{"compound": "bismuth oxyselenide", "space_group": "I4/mmm, no. 139", "system": "[001]–[100] shear strain: +2.25%", "method": "HSE06 hybrid DFT", "theoretical minimum direct band gap [eV]": 2.175, "elastic strain energy [meV atom⁻¹]": 0.330, "shear stress τ [GPa]": 0.267}
{"compound": "SrYF5", "space_group": "Immm, no. 71", "method": "HSE06 hybrid DFT", "theoretical minimum direct band gap [eV]": 8.491}